r2SCAN predicts that cubic Tb<sub>2</sub>Sn<sub>2</sub>O<sub>7</sub> [Fd-3m] (T = 300 K) has a κ<sub>L</sub> of 3.7 W/m·K, a lattice thermal conductivity without isotope scattering of 3.7 W/m·K, a κ<sub>lat</sub> (grain size 100 nm) of 2.4 W/m·K, a lattice contribution to the thermal diffusivity of 1.5 mm²/s, an isochoric heat capacity per unit volume of 2.51 MJ/(m³ K) and a heat-capacity-weighted anharmonic phonon linewidth as a percentage of frequency of 3.5. r²SCAN+rVV10 predicts that rhombohedral RbBiS<sub>2</sub> [R-3m] (T = 300 K) has a κ<sub>L</sub> of 1.7 W/m·K, a lattice thermal conductivity without isotope scattering of 1.7 W/m·K, a κ<sub>lat</sub> (grain size 100 nm) of 1.3 W/m·K, a lattice contribution to the thermal diffusivity of 1.2 mm²/s, an isochoric heat capacity per unit volume of 1.40 MJ/(m³ K) and a heat-capacity-weighted anharmonic phonon linewidth as a percentage of frequency of 7.6. r²SCAN+U gives rhombohedral MnAl<sub>2</sub>TiO<sub>6</sub> [R3] (T = 600 K) a lattice thermal conductivity along the a axis of 5.0 W/m·K, a b-direction phonon thermal conductivity k<sub>ph</sub> of 5.0 W/m·K and a lattice thermal conductivity along the c axis of 4.7 W/m·K. r²SCAN+rVV10 gives MnAsSe4 [C2/m] (at 300 K) (remark: metallic, and in good metals electrons carry most of the heat; the lattice part leaves out scattering by electrons, so may be too high) a lattice thermal conductivity along the a axis of 1.8 W/m·K, a b-direction phonon thermal conductivity k<sub>ph</sub> of 14 W/m·K and a lattice thermal conductivity along the c axis of 14 W/m·K. r²SCAN+U predicts that FeCO3 [C2/c] (at 300 K) has a κ<sub>L</sub> of 7.3 W/m·K, a lattice thermal conductivity without isotope scattering of 7.4 W/m·K, a κ<sub>lat</sub> (grain size 100 nm) of 6.0 W/m·K, a lattice contribution to the thermal diffusivity of 2.8 mm²/s, an isochoric heat capacity per unit volume of 2.65 MJ/(m³ K) and a heat-capacity-weighted anharmonic phonon linewidth as a percentage of frequency of 1.6. Experimentally, FeCO3 (siderite, R-3c) has a thermal conductivity of 3 W/(m K) (298 K, average of literature measurements, mostly 20-35 C). r2SCAN predicts that pyrite-type PtN<sub>2</sub> (T = 600 K) has a κ<sub>L</sub> of 100 W/m·K, a lattice thermal conductivity without isotope scattering of 100 W/m·K, a κ<sub>lat</sub> (grain size 100 nm) of 36 W/m·K, a lattice contribution to the thermal diffusivity of 27 mm²/s, an isochoric heat capacity per unit volume of 3.78 MJ/(m³ K) and a heat-capacity-weighted anharmonic phonon linewidth as a percentage of frequency of 0.70. r2SCAN gives CuMgO2 [I41/amd] (at a temperature of 300 K) a lattice thermal conductivity along the a axis of 26 W/m·K, a b-direction phonon thermal conductivity k<sub>ph</sub> of 26 W/m·K and a lattice thermal conductivity along the c axis of 9.4 W/m·K. r2SCAN gives tetragonal ordered ZnSe<sub>0.2</sub>S<sub>0.8</sub> [I-4m2] (T = 300 K) a lattice thermal conductivity along the a axis of 20 W/m·K, a b-direction phonon thermal conductivity k<sub>ph</sub> of 20 W/m·K and a lattice thermal conductivity along the c axis of 15 W/m·K. r2SCAN predicts that monoclinic DyP<sub>5</sub> [P2<sub>1</sub>/m] (T = 300 K) has a κ<sub>L</sub> of 7.6 W/m·K, a lattice thermal conductivity without isotope scattering of 7.6 W/m·K, a κ<sub>lat</sub> (grain size 100 nm) of 4.1 W/m·K, a lattice contribution to the thermal diffusivity of 4.4 mm²/s, an isochoric heat capacity per unit volume of 1.73 MJ/(m³ K) and a heat-capacity-weighted anharmonic phonon linewidth as a percentage of frequency of 0.90. r²SCAN+U predicts that tetragonal Mg<sub>14</sub>CoVO<sub>16</sub> [P4/mmm] (T = 300 K) has a lattice thermal conductivity along the a axis of 31 W/m·K, a b-direction phonon thermal conductivity k<sub>ph</sub> of 31 W/m·K and a lattice thermal conductivity along the c axis of 33 W/m·K. r²SCAN+rVV10 gives tetragonal ordered Mg<sub>0.25</sub>Cd<sub>0.25</sub>Zn<sub>0.5</sub>Te [I-42m] (T = 300 K) a κ<sub>L</sub> of 6.2 W/m·K, a lattice thermal conductivity without isotope scattering of 6.4 W/m·K, a κ<sub>lat</sub> (grain size 100 nm) of 2.8 W/m·K, a lattice contribution to the thermal diffusivity of 4.9 mm²/s, an isochoric heat capacity per unit volume of 1.28 MJ/(m³ K) and a heat-capacity-weighted anharmonic phonon linewidth as a percentage of frequency of 1.2. r2SCAN gives orthorhombic In<sub>2</sub>O<sub>3</sub> [Pbcn] (T = 600 K) a lattice thermal conductivity along the a axis of 5.6 W/m·K, a b-direction phonon thermal conductivity k<sub>ph</sub> of 5.7 W/m·K and a lattice thermal conductivity along the c axis of 5.6 W/m·K. r2SCAN gives tetragonal Na<sub>5</sub>Co<sub>2</sub>S<sub>4</sub>Br [I4mm] (T = 300 K) a κ<sub>L</sub> of 1.5 W/m·K, a lattice thermal conductivity without isotope scattering of 1.5 W/m·K, a κ<sub>lat</sub> (grain size 100 nm) of 1.2 W/m·K, a lattice contribution to the thermal diffusivity of 0.83 mm²/s, an isochoric heat capacity per unit volume of 1.81 MJ/(m³ K) and a heat-capacity-weighted anharmonic phonon linewidth as a percentage of frequency of 4.0. r2SCAN gives tetragonal SrLaAlO<sub>4</sub> [I4mm] (T = 600 K) a κ<sub>L</sub> of 4.7 W/m·K, a lattice thermal conductivity without isotope scattering of 4.7 W/m·K, a κ<sub>lat</sub> (grain size 100 nm) of 3.6 W/m·K, a lattice contribution to the thermal diffusivity of 1.5 mm²/s, an isochoric heat capacity per unit volume of 3.06 MJ/(m³ K) and a heat-capacity-weighted anharmonic phonon linewidth as a percentage of frequency of 5.1. r2SCAN gives ilmenite-type MgGeO<sub>3</sub> [R-3] (T = 600 K) a lattice thermal conductivity along the a axis of 8.3 W/m·K, a b-direction phonon thermal conductivity k<sub>ph</sub> of 8.3 W/m·K and a lattice thermal conductivity along the c axis of 6.6 W/m·K. r2SCAN predicts that monoclinic BaMg<sub>2</sub>Al<sub>2</sub>N<sub>4</sub> [Cm] (T = 600 K) has a lattice thermal conductivity along the a axis of 5.4 W/m·K, a b-direction phonon thermal conductivity k<sub>ph</sub> of 8.0 W/m·K and a lattice thermal conductivity along the c axis of 4.9 W/m·K.